## amorphous indium gallium zinc oxide with an atomic ratio of In:Ga:Zn = 3:1:1, In atom (bonded to 6 O; 3.34 Å from the defect) at interstitial H (charge +1; as a hydroxyl; nearest metals In at 2.4 Å, In at 2.5 Å, In at 2.6 Å, Ga at 3.1 Å and In at 3.1 Å)
HSE06 on r²SCAN geometries results
remark: such values missed their lab check, which had only other elements; a learned potential made the glass
C_Q (e²qQ/h) of ¹¹⁵In: 212 MHz

## the gas-phase dissociation SiCl2(OH)⁻ → SiCl(OH)⁻ + Cl
ωB97M-V//ωB97X-D3(BJ) results
remark: not checked against measurements
dissociation energy (T = 0 K): 4.93 eV

## interstitial H in amorphous InGaZnO4, charge +1, as a hydroxyl whose O is bonded to Ga at 2.00 Å, In at 2.28 Å, with the next O 1.86 Å from H
DFT (r2SCAN) results
remark: a learned potential made the glass; this method's wavenumbers just missed their lab check
harmonic vibrational frequency of the O-H stretch: 3389 1/cm
O–H bond distance: 0.982 Å
H Bader charge: 0.60 e

## gas-phase negative ion formation via e⁻ + CH2SiH3 → SiH3CH⁻ + H, parent molecule: silylmethyl radical
B2GP-PLYP-D3(BJ)//ωB97X-D3(BJ) results
remark: not checked against measurements
thermodynamic threshold (T = 0 K): 3.31 eV

## Hf-substituted perovskite SrTiO3 (1 Hf on Ti sites per 4 formula units), (001)-oriented film under 0% biaxial strain, space group P1
DFT (PBEsol) results
remark: not checked against measurements; for one orientation of the dopants
lowest Γ-point optical phonon frequency (20-atom cell, no LO-TO splitting): 32 1/cm
highest optical phonon frequency at q = 0 (20-atom cell, no non-analytical correction): 825 1/cm

## reaction Ti(N(CH3)2)Cl2* → Ti(N(CH3)2)Cl* + Cl* on Si-terminated C54-TiSi2(111)
rev-vdW-DF2 results
remark: this method missed its lab check
activation energy from the adsorbed reactant: 0.45 eV

## amorphous indium gallium zinc oxide with an atomic ratio of In:Ga:Zn = 4:2:3, O atom (bonded to 2 In and 1 Ga; 3.95 Å from the defect) at interstitial H (charge -1; as a hydroxyl; nearest metals Zn at 2.3 Å, Ga at 2.5 Å, Zn at 2.6 Å, In at 2.8 Å and Zn at 2.9 Å)
DFT (r2SCAN) results
remark: such values missed their lab check; a learned potential made the glass; it may ionize in a larger cell; metals trap two of the electrons, and in HSE06 such forms are almost never as stable as charge +1; includes a lasting rearrangement of the glass
¹⁷O quadrupole coupling constant (C_Q): 5.23 MHz
asymmetry parameter η of the electric field gradient tensor: 0.65

## a-InZnO (In:Zn = 1:1), Zn atom (bonded to 4 O; 2.13 Å from the defect) at an O vacancy holding one H (charge -1; as H on metal; the missing O was bonded to 2 In and 1 Zn; nearest metals In at 1.9 Å, Zn at 2.1 Å, In at 2.2 Å, In at 3.2 Å and Zn at 3.6 Å)
HSE06 on r²SCAN geometries results
remark: such values missed their lab check; a learned potential made the glass; the structure isn't a minimum in HSE06; it may ionize in a larger cell; metals trap two of the electrons, and in HSE06 such forms are almost never as stable as charge +1
C_Q(⁶⁷Zn): 17.7 MHz

## MnCl2(10-14), reaction Mn(CO)2* + 2 Cl* → Mn vacancy + MnCl2(CO)2(g) at a top Mn atom (originally bonded to 5 Cl), A = 1.58 nm² per surface cell
HSE06-D3(BJ)//r²SCAN+rVV10 results
remark: not checked against measurements; a state may be metastable; another spin state is close in energy
E_des of the etch product: 2.37 eV

## zincite (ZnO), B on Zn's site, charge +1, no free-carrier scattering, 1e20 defects/cm³
PBEsol (partly with r²SCAN force constants) + T-matrix and Boltzmann transport results
remark: the same calculation in r2SCAN missed its lab check on dopants that give free carriers
avg. phonon-defect scattering rate (ΔM only, f = 1.5 THz): 0.55 ns⁻¹
avg. phonon-defect scattering rate (ΔM only, f = 2 THz): 1.6 ns⁻¹
avg. phonon-defect scattering rate (ΔM only, f = 3 THz): 13 ns⁻¹
avg. phonon-defect scattering rate (ΔM only, f = 4 THz): 34 ns⁻¹

## amorphous indium gallium zinc oxide with an atomic ratio of In:Ga:Zn = 2:1:2, In atom (bonded to 6 O; 2.64 Å from the defect) at interstitial H (charge -1; as a hydroxyl; nearest metals In at 2.6 Å, In at 2.6 Å, Zn at 2.7 Å, Zn at 2.8 Å and Zn at 3.0 Å)
DFT (r2SCAN) results
remark: such values missed their lab check, which had only other elements; a learned potential made the glass; it may ionize in a larger cell; metals trap two of the electrons, and in HSE06 such forms are almost never as stable as charge +1; includes a lasting rearrangement of the glass
C_Q (e²qQ/h) of ¹¹⁵In: 107 MHz
asymmetry parameter η of the electric field gradient tensor: 0.86

## Ru deposition on an Ru(0001) substrate by thermal ALD with sequential exposures to Ru(CO)5 and then CH3CH2OH, doses: 10 Pa for 2 s then 100 Pa for 10 s, with 5 s purges
a mean-field microkinetic model on RPBE//rev-vdW-DF2 (worse than guessing on published processes) results
remark: this model missed its lab check; the model has no sink for the precursor's carbon, so any that stays limits growth; unlimited, CVD-like growth from an endless supply of gas, with solid C favoured
net Ru GPC at 100 °C: 770 atoms/nm²
net Ru GPC at 200 °C: 130000 atoms/nm²
net Ru GPC at 300 °C: 140000 atoms/nm²

## CH3C(CH)CH3 adsorbed on Si-terminated hexagonal MoSi2(10-11)
RPBE//rev-vdW-DF2 results
remark: the same calculation in rev-vdW-DF2 missed its lab check
formation energy (reference species: CH4(g), H2(g)): 4.02 eV

## aqueous cleavage of the Si-O bond of Si(CH3)3-OSi(OH)3 (a cluster model of a silylated oxide or low-k film) by acetic acid, 1 M etchant, 3 more waters treated explicitly, associative channel
PBE0-D3(BJ)/SMD//B3LYP-D4 results
remark: this method missed its lab check
free energy of the pre-reaction complex with respect to the isolated reactants at 25 °C: 9.1 kJ mol⁻¹
relative Gibbs free energy of TS1 (Si-O bond forming and 2 H transfers, 25 °C, separated reactants set to zero): 121.5 kJ mol⁻¹
Gibbs free energy of the intermediate (adduct) relative to the separated reactants at 25 °C: 116.4 kJ mol⁻¹
Gibbs free energy of TS2 (Si–O bond cleavage with H transfer) relative to the separated reactants at 25 °C: 117.1 kJ mol⁻¹
G(product complex) − G(separated reactants) at 25 °C: 39.0 kJ mol⁻¹

## the gas-phase dissociative electron attachment e⁻ + TaCl5(thf) → TaCl4(thf) + Cl⁻, thf: tetrahydrofuran
ωB97M-V//ωB97X-D3(BJ) results
remark: not checked against measurements
thermodynamic threshold (T = 0 K): -0.01 eV

## interstitial La in amorphous LaAlO3, averaged over the lowest-energy site in each cell
r²SCAN+rVV10 on r²SCAN geometries results
remark: not checked against measurements; a learned potential made the glass; charge or spin leaves the guest in some cells
trap level Et − Ev (+2/+3): 3.21 eV